crystal, space group, functional, surface energy γ [J m-2]
SrCu2Si2(101) slab, "I4/mmm, tetragonal", r²SCAN, 1.14